Simulation summary

SbSeCl, two-dimensional structure by rVV10 (remark: doubtful) -> electron affinity 4.68 eV
Ba2Ag2S2Se in C2/m, (001) surface, 11.9 Å film by DFT-HSE06 -> electron affinity 2.64 eV
MgAs2, thin (001)-oriented layer, t ≈ 8 Å, outermost As atoms replaced with Sb by DFT-PBEsol -> electron affinity 3.58 eV
NbCa2N3 in C2/c, (001) face, 5.3 Å thick by DFT (LDA) -> electron affinity 1.39 eV
indium phosphide in P42/mnm, (100) face, 17.9 Å thick by DFT (LDA) -> electron affinity 4.53 eV; vs measured: InP (F-43m): electron affinity = 4.3 eV ((100) face, cleaned and annealed surface, UV photoemission)
ordered InTe0.5Se0.5 in Cm, two-dimensional structure, N = 4 layers by HSE06+D3 (remark: doubtful) -> electron affinity 4.05 eV
RbFr4Br5 in Immm, (010) face, 14.5 Å thick by DFT-HSE06 -> electron affinity 1.40 eV
ZnBi2F8 in C2/m, (010) surface, 3.7 Å film by r2SCAN+D3(BJ) -> electron affinity 3.29 eV
tellurium trioxide in R-3c, (10-10) face, 4.3 Å thick by DFT-HSE06 (remark: doubtful: the cells may differ in a second way, such as a distortion that only some of them made, so their differences needn't come from the stated change) -> electron affinity 6.92 eV
MgHfO3 in R-3, (10-11) surface, 4.4 Å film by DFT-HSE06 -> electron affinity 1.24 eV
zirconium disulfide, point defect Se_S in a sheet, x_Se = 3.12% by DFT (LDA) -> electron affinity 5.44 eV
ordered Hg0.75Zn0.25Te in R3m, (11-20) face, 6.8 Å thick by HISS -> electron affinity 3.80 eV
Pb2RuBiO6, (001) film, about 8 Å thick (on the ordered crystal's own axes), with Ba for the outermost Pb by DFT-r2SCAN -> electron affinity 1.95 eV
lithium superoxide in Pbca, (001) face, 11.0 Å thick by SCAN -> electron affinity 4.68 eV
BaCF in C2/m, (010) face, 6.5 Å thick by DFT-HSE06 -> electron affinity 0.77 eV
Zr3Ca2O8 in C2/m, (100) face, 10.5 Å thick by DFT (LDA) -> electron affinity 0.54 eV
hafnium disulfide in R-3m, two-dimensional structure, N = 4 layers by HSE12 -> electron affinity 4.93 eV
tetragonal scheelite BVO, (101) face, 14.0 Å thick by DFT-PBEsol -> electron affinity 3.71 eV
TiS2I2, vanadium dopant on a Ti site in a sheet, site fraction 1/8 by r2SCAN+D3(BJ) -> electron affinity 5.02 eV
Pt2La2SbP in P3m1, (11-20) face, 4.4 Å thick by SOGGA -> electron affinity 2.95 eV
CoCaNaH6 in F-43m, (110) face, 9.8 Å thick by DFT-PBEsol -> electron affinity 2.87 eV
HfW2RuO8 in Cmm2, (010) surface, 3.4 Å film by DFT-r2SCAN -> electron affinity 6.60 eV
Cu2SrSe2 in P-3m1, (10-11) face, 9.5 Å thick by DFT-HSE06 -> electron affinity 2.40 eV
GaCd2AgSe4 in I-42m, (100) face, 15.0 Å thick by r2SCAN+rVV10 -> electron affinity 5.00 eV
Lu2CCl2 in R-3m, two-dimensional structure, N = 2 layers by PBEsol+D3(BJ) -> electron affinity 4.92 eV
RhKSe2 in R3m, (11-20) face, 5.7 Å thick by DFT-HSE06 -> electron affinity 3.53 eV
Na2LiRhH6 in Fm-3m, (110) surface, 7.6 Å film by HSEsol -> electron affinity 2.39 eV
TaLa2LiO6 in R-3, (11-20) face, 11.3 Å thick by DFT-PBEsol (remark: doubtful: the cells may differ in a second way, such as a distortion that only some of them made, so their differences needn't come from the stated change) -> electron affinity 2.71 eV
ZnSrOTe in P63mc, (11-20) face, 10.4 Å thick by r2SCAN+D4 -> electron affinity 1.96 eV
BeGeN2 in I-42d, (110) face, 8.9 Å thick by DFT-PBEsol -> electron affinity 3.95 eV
BaSrCdAs2 in Cmc21, (110) surface, 8.7 Å film by DFT (LDA) -> electron affinity 2.47 eV
MgLiCl2Br in P21/m, (010) face, 11.3 Å thick by mBEEF -> electron affinity 2.08 eV